Computed values

Q: What does PBEsol give for tetragonal ScTiNi4Al2 intermetallic [P4/mmm, No. 123]?
A: The calculated band gap is 0.00 eV.